Within DFT-PBEsol, YNi2B2 in Fddd, orthorhombic (uniaxially strained by +2% along [001], zero transverse strain) is found to have a density of electronic states g(E) within roughly 0.2 eV on either side of the Fermi level of 0.597 states/eV per atom, an energy relative to the unstrained structure of 3.517 meV atom⁻¹ and a σ (uniaxial, tension positive) of 4.355 GPa.
Within DFT-r2SCAN, Y2C electride in R-3m (-1.5% biaxial strain in the (10-10) plane) is found to have a density of electronic states g(E) within roughly 0.2 eV on either side of the Fermi level of 0.753 states/eV per atom, an avg. Fermi velocity vF of 2.243 10⁵ m/s, an energy relative to the unstrained structure of 4.935 meV atom⁻¹ and an average in-plane normal stress (+ tensile, − compressive) of -2.274 GPa.
Within AM05, BaPtZnGa2 in I-4m2, tetragonal is found to have a density of electronic states g(E) within roughly 0.2 eV on either side of the Fermi level of 0.614 states/eV per atom.
CuPt-ordered In2AsSb in R3m, rhombohedral was studied in rMS-RPBEl, where its density of electronic states g(E) within roughly 0.2 eV on either side of the Fermi level equals 0.037 states/eV per atom.
Ag2AuSbTe4 in I-42m, tetragonal was studied in DFT-PBEsol, where its density of electronic states g(E) within roughly 0.2 eV on either side of the Fermi level equals 0.356 states/eV per atom.
CoNi3Se4 in P-43m was studied in DFT-r2SCAN, where its density of electronic states g(E) within roughly 0.2 eV on either side of the Fermi level equals 0.615 states/eV per atom, its spin polarization near the Fermi level equals 49.25 %, its G_Hill equals 23.43 GPa, its VRH Young's modulus equals 61.11 GPa, its elastic tensor component C11 equals 88.27 GPa and its elastic tensor component C12 equals 33.87 GPa.
L12 ScIr3 in Pm-3m was studied in rSCAN, where its density of electronic states g(E) within roughly 0.2 eV on either side of the Fermi level equals 0.983 states/eV per atom and its avg. Fermi velocity vF equals 4.075 10⁵ m/s.
Pb4HgS4Te in I4/m was studied in mBEEF, where its density of electronic states g(E) within roughly 0.2 eV on either side of the Fermi level equals 0.152 states/eV per atom.
Within rev-vdW-DF2, HfRh5 in Cmmm (+3% biaxial strain in the (100) plane) is found to have a density of electronic states g(E) within roughly 0.2 eV on either side of the Fermi level of 1.184 states/eV per atom.
Within HSEsol+SOC, TaMoN2 in Pmma is found to have a density of electronic states g(E) within roughly 0.2 eV on either side of the Fermi level of 0.331 states/eV per atom.
Mg2CoAl in P63/mmc, hexagonal was studied in DFT-r2SCAN, where its density of electronic states g(E) within roughly 0.2 eV on either side of the Fermi level equals 0.737 states/eV per atom.
Within optB88-vdW, Ru4CoAu4 in I4/mmm (-3.6% biaxial strain in the (100) plane, other dimensions held) is found to have a density of electronic states g(E) within roughly 0.2 eV on either side of the Fermi level of 1.169 states/eV per atom, a spin polarization near the Fermi level of -24.39 % and a maximum local spin moment of 1.670 μ_B.